{"formula": "BaAg2SiSe2S2", "sg": "Fmm2", "xc": "AM05", "effective mass of electrons [mₑ]": 0.18}